Computed values

TiV2WN4 (space group P3m1)
functional: HSE06
remark: without LO-TO splitting
maximum zone-center phonon frequency (no LO-TO splitting): 690 cm-1

Sn4Ge2SeTe5 (space group P3m1)
functional: B1WC
theoretical E_g^dir: 0.687 eV

InGaAl2Sb4 (space group I-4)
functional: HSE06
theoretical band gap: 1.3 eV

La6SbAs2Te3 (space group C2/m)
functional: PBEsol
formation energy from the elements: -1.5 eV/atom